{"compound": "an extra Cl atom in amorphous Al60Ti40", "system": "mean over cells, no tunneling", "method": "r2SCAN + harmonic transition-state theory", "remark": "not checked against measurements; a site's energy may be too low, if the glass itself settled; a most stable site has a host atom moved to another place, and a lower one may have been missed; the glass itself settled at a site, which makes this unsure; the chain of hops may not join up in DFT; mostly host atoms move at a saddle, so the prefactor is poor; for H in metallic glasses such barriers are mostly above the measured ones; a learned potential made the glass; may be off by several orders of magnitude", "decadic logarithm of the 25 °C diffusion constant in m²/s": -43.0, "decadic logarithm of the 100 °C diffusion constant in m²/s": -35.7, "decadic logarithm of the 400 °C diffusion constant in m²/s": -22.9}
{"compound": "amorphous In-Ga-Zn oxide (In:Ga:Zn = 1:3:6)", "system": "O atom (bonded to 2 Ga and 2 Zn; 3.05 Å from the defect) at an O vacancy (charge +2; the missing O was bonded to 1 Ga and 3 Zn; nearest metals Zn at 1.7 Å, Ga at 2.3 Å, Ga at 2.6 Å, Zn at 2.8 Å and Zn at 2.8 Å)", "method": "HSE06 on r2SCAN geometries", "remark": "such values missed their lab check; a learned potential made the glass; includes a lasting rearrangement of the glass; the sign means little, as η is near 1", "oxygen-17 quadrupolar coupling C_Q [MHz]": -1.82}
{"compound": "amorphous oxide of In and Ga in the atomic ratio 1:5", "system": "Ga atom (bonded to 5 O; to 4 O without the defect; 2.62 Å from the defect) at interstitial H (charge -1; as a hydroxyl; nearest metals Ga at 2.6 Å, Ga at 2.6 Å, Ga at 2.7 Å, Ga at 2.8 Å and Ga at 3.0 Å)", "method": "r²SCAN", "remark": "such values missed their lab check; a learned potential made the glass; metals trap two of the electrons, and in HSE06 such forms are almost never as stable as charge +1; includes a lasting rearrangement of the glass", "gallium-71 quadrupolar coupling C_Q [MHz]": 15.5, "η (EFG)": 0.81}
{"compound": "amorphous InGaZnO_x (In/Ga/Zn molar ratio 2/3/1)", "system": "O atom (neighbours Ga at 1.87 Å (which has 4 O), Ga at 1.91 Å (3 O), In at 2.24 Å (6 O); 5.46 Å from the defect) at an O vacancy holding one H (charge 0; as H on metal; the missing O was bonded to 1 In, 2 Ga and 1 Zn; nearest metals Ga at 1.8 Å, Ga at 2.2 Å, In at 2.4 Å, Zn at 2.9 Å and Ga at 3.6 Å)", "method": "HSE06 on r2SCAN geometries", "remark": "not checked against measurements; a learned potential made the glass; it may ionize in a larger cell; this form is never the stable one in HSE06", "¹⁷O isotropic hfcc [MHz]": -94.0, "principal value of A(¹⁷O) with the smallest magnitude [MHz]": -85.0, "principal value of A(¹⁷O) with the second-largest magnitude [MHz]": -85.0, "principal value of A(¹⁷O) with the largest magnitude [MHz]": -111}
{"compound": "reaction AlH3(N(CH3)3)* → AlH3* + N(CH3)3* on Al-terminated Al3Ta(110) precovered with 5.7 I per nm²", "system": "simulation cell of 1.4 nm² in the surface plane", "method": "harmonic transition-state theory on rev-vdW-DF2", "remark": "this method missed its lab check on clean surfaces' barriers; the layer rearranges into a higher form than its reference, and a lower one may exist; an adsorbed state may be short-lived; the surface itself rearranges; only an estimate, as no saddle converged; may be too fast, as any rise to the separated fragments isn't counted", "log10(kf/s⁻¹) at 200 °C": 2.0, "log10(kf/s⁻¹) at 300 °C": 4.1, "log10(kf/s⁻¹) at 400 °C": 5.5}
{"compound": "surface-fluorinated monoclinic HfO2(-111) (F areal density 18.3 nm⁻²)", "system": "one impact of a neutral 75 eV Ar atom, polar angle 0°, aim 0.1 Å from highest Hf, trajectory clearing F at 1.8 Å above the top by 0.54 Å and Hf at the top by 0.10 Å, T_slab = 0 K, depth origin at the host's highest atom, positive downward", "method": "r2SCAN molecular dynamics", "remark": "one trajectory, not a mean", "instantaneous penetration depth of the projectile at 20.7 fs [Å]": -1.79, "instantaneous penetration depth of the projectile at 27.9 fs [Å]": -1.39, "instantaneous penetration depth of the projectile at 50.5 fs [Å]": -2.04, "instantaneous penetration depth of the projectile at 70.8 fs [Å]": -2.98, "instantaneous penetration depth of the projectile at 92.3 fs [Å]": -4.00, "instantaneous penetration depth of the projectile at 113.7 fs [Å]": -5.05}
{"compound": "the gas-phase dissociative ionization e⁻ + Hf(NMe2)3(NSi2H6) → Hf(NMe2)3 + NSi2H6⁺ (rearranged) + 2 e⁻", "method": "PBE0-D3(BJ)//ωB97X-D3(BJ)", "remark": "not checked against measurements", "thermodynamic threshold energy at 0 K [eV]": 10.87}
{"compound": "single interstitial Ga atom in a-Ni50Zr50", "system": "starting positions at the largest voids, after relaxation, mean over sites", "method": "RPBE on r2SCAN geometries", "remark": "the same calculation in r2SCAN missed its lab check; a learned potential made the glass; single hops understate the barrier to diffusion", "smallest single-jump activation barrier [eV]": 0.72}
{"compound": "Sn-doped AlN (P63mc, 1.39% of Al sites substituted, 6.7×10²⁰ cm⁻³)", "system": "periodic charge-neutral doping, pristine r2SCAN lattice constants, SOC not included", "method": "LAK on r2SCAN geometries", "remark": "not checked against measurements", "total moment μ_tot per dopant [Bohr magnetons]": 1, "site-projected magnetic moment of Sn [Bohr magnetons]": 0.18, "magnetic moment on the neighbours of Sn [Bohr magnetons]": 0.47}
{"compound": "a Ga vacancy near the interface of HfO2 on GaAs(110)", "system": "7.1 Å into the GaAs from interface 2, the lower (110) face of GaAs against HfO2, at a site bonded to 4 As, Fermi level at the VBM of GaAs, against α-Ga", "method": "r²SCAN", "remark": "one site in one model; not checked against measurements", "defect formation energy in charge state -1 [eV]": 3.77, "defect formation energy in charge state -2 [eV]": 3.93, "defect formation energy in charge state -3 [eV]": 4.43}
{"compound": "4H-silicon carbide", "system": "boron atom occupying a carbon lattice site paired with a silicon-on-carbon antisite, 4H polytype, charge -1, on the C site with 4 Si at 1.89 Å, atom: Si with 4 Si at 2.14 to 2.15 Å, part of the defect", "method": "r2SCAN ΔSCF", "remark": "such values missed their lab check; the frozen core may make Si's shifts 10 to 20% too large", "Si 2p XPS chemical shift vs. the mean of all silicon sites in the defect-free crystal [eV]": -3.61, "initial-state Si 2p binding-energy shift with respect to the Si site average in the pristine crystal [eV]": -3.27, "final-state relaxation contribution to the Si 2p BE shift from the perfect-lattice Si site average [eV]": -0.34}
{"compound": "perovskite SrHfO3 with 2 In for Hf and 1 O vacancy in 8 formula units", "system": "lowest arrangement found, stress-free, space group Pm, pseudocubic axes a ≤ b ≤ c", "method": "DFT-LDA", "remark": "not checked against measurements", "a-axis length [Å]": 4.037, "b [Å]": 4.043, "unit cell parameter c [Å]": 4.051, "Vf.u. [Å3]": 66.11, "avg. ∠M–X–M (X = anion linking MX₆ octahedra) [deg]": 154.6, "maximum deviation from 90° of the angles between lattice vectors [deg]": 0.5}
{"compound": "β-ZrF4(100)", "system": "ligand transfer F* + HCOOH → HCOO* + HF, which hands HCOO to a top Zr atom (originally bonded to 6 F), 1.54 nm² cell", "method": "HSE06-D3(BJ)//r2SCAN+rVV10", "remark": "r2SCAN+rVV10 missed its lab check on barriers; the saddle may be that of another motion", "activation barrier relative to the adsorbed state [eV]": 1.33, "relative energy of the transition state, with the separated reactants as zero [eV]": -0.11, "reverse barrier from the adsorbed products [eV]": 0.05}
{"compound": "amorphous Ga-Zn oxide (Ga:Zn = 1:2)", "system": "O atom (bonded to 2 Ga and 2 Zn at 1.89 to 2.06 Å), defect-free, quenched sample 3", "method": "HSE06 on r2SCAN geometries", "remark": "such values missed their lab check; a learned potential made the glass", "oxygen-17 quadrupolar coupling C_Q [MHz]": -1.58}
{"compound": "w-aluminum nitride", "system": "hafnium atom occupying an aluminum lattice site paired with the nitrogen self-interstitial, charge 0, atom: Hf with 6 N at 2.03 to 2.86 Å, part of the defect", "method": "PBEsol ΔSCF on r2SCAN geometries", "remark": "such values missed their lab check, which had only other elements; the frozen core may make Hf's shifts 10 to 20% too large", "Hf 4f core-level binding energy shift relative to substitutional Hf on the Al site in charge state +1 [eV]": -1.12}
{"compound": "a-GeSe2", "system": "reaction Se-Se + HCl → Se-Cl + H-Se of one molecule with one Se-Se bond, at one typical 2.35 Å bond, attacked Se bonded to 1 Se and 1 Ge, leaving Se bonded to 1 Se and 1 Ge at 99° to the bond", "method": "PBE0-D3(BJ) on r2SCAN+rVV10 geometries", "remark": "not checked against measurements; a learned potential made the glass", "initial-state energy (molecule next to the bond) referenced to the free gas and the bare glass [eV]": -0.50}
{"compound": "a 3-atom In cluster on bare Ge(100), with buckled dimers (p(2×2))", "system": "lowest form found, unreacted with the surface", "method": "GGA-PBEsol", "remark": "the same calculation in r2SCAN+rVV10 missed its lab check; may include a change of the surface itself", "per-atom dissociation energy of the supported cluster into isolated adatoms [eV]": 0.23, "single-atom removal energy, referenced to an isolated adatom on the surface [eV]": 0.20, "per-atom atomization energy of the supported cluster, to free atoms and the bare surface [eV]": 2.81}
{"compound": "bixbyite In2O3", "space_group": "Ia-3", "system": "N on O's site, charge -1, no free-carrier scattering, 1e20 defects/cm³", "method": "HSE06 (partly with r2SCAN force constants) + T-matrix and Boltzmann transport", "remark": "the same calculation in r2SCAN missed its lab check on dopants that give free carriers", "mean inverse phonon lifetime at 0.5 THz from the defect mass difference alone [ns⁻¹]": 4.3e-06, "mean inverse phonon lifetime at 1 THz from the defect mass difference alone [ns⁻¹]": 6.5e-05, "mean inverse phonon lifetime at 1.5 THz from the defect mass difference alone [ns⁻¹]": 0.00032, "mean inverse phonon lifetime at 2 THz from the defect mass difference alone [ns⁻¹]": 0.00095, "mean inverse phonon lifetime at 3 THz from the defect mass difference alone [ns⁻¹]": 0.0036, "mean inverse phonon lifetime at 4 THz from the defect mass difference alone [ns⁻¹]": 0.0043}
{"compound": "MoO(OH)3(H2O) + H3PO4 = MoO(H2PO4)(OH)2(H2O)2 (aqueous)", "system": "ligand, in any protonation state: phosphate", "method": "LC-ωPBE-D3(BJ)/SMD//B3LYP-D4 with no outer waters", "remark": "not checked against measurements, and ωB97M-V/SMD's mean absolute error on binding constants is 9.3 log units", "decimal logarithm of the equilibrium constant K at 25 °C": 5.5}
{"compound": "WSi2 (tungsten disilicide)", "space_group": "I4/mmm", "system": "V_Si–Cl complex", "method": "r2SCAN+rVV10 on rescaled r2SCAN geometries", "remark": "not checked against measurements", "log₁₀ cv for 50% Cl trapping at 100 °C (cv in vacancies per host atom)": -92.4, "log₁₀ cv for 50% Cl trapping at 400 °C (cv in vacancies per host atom)": -51.4, "log₁₀ cv for 50% Cl trapping at 800 °C (cv in vacancies per host atom)": -32.4}
{"compound": "bare Al(111) surface", "system": "ordered monolayer of the thiol C11H24S (R-SH → RS* + ½ H2, R = undecyl), 2-molecule cell, 4.15 molecules/nm²", "method": "rev-vdW-DF2", "remark": "not checked against measurements", "work function of the unfunctionalized surface [eV]": 4.23}
{"compound": "the gas-phase ion-pair formation e⁻ + LaPhCl2 → LaCl2⁺ + Ph⁻ + e⁻", "method": "CCSD(T)//ωB97X-D3(BJ)", "remark": "not checked against measurements", "thermodynamic threshold energy at 0 K [eV]": 8.27}
{"compound": "tetragonal P42/nmc HfO2 with Si and Ti substituting 6.25% and 6.25% of the cations, respectively", "system": "relaxed lattice parameters and positions (zero stress), one Hf28Si2Ti2O64 SQS, no configurational averaging", "method": "HSE06 on r2SCAN+rVV10 geometries", "remark": "not checked against measurements; the polar phase is strongly distorted; the tetragonal cell is distorted, and is tetragonal only on average", "highest occupied level relative to that of the polar Pca2_1 phase, aligned at the anions [eV]": -0.13, "ΔEC relative to the polar Pca21 phase (aligned at the anions) [eV]": -0.23}
{"compound": "amorphous In-Ga-Zn oxide (In:Ga:Zn = 3:1:1)", "system": "In atom (bonded to 6 O; 3.29 Å from the defect) at interstitial H (charge -1; as a hydroxyl; nearest metals In at 2.4 Å, In at 2.7 Å, In at 2.7 Å, In at 3.0 Å and Ga at 3.2 Å)", "method": "LAK on r2SCAN geometries", "remark": "such values missed their lab check, which had only other elements; a learned potential made the glass; the structure isn't a minimum in HSE06; it may ionize in a larger cell; metals trap two of the electrons, and in HSE06 such forms are almost never as stable as charge +1", "¹¹⁵In quadrupolar coupling constant C_Q [MHz]": -263}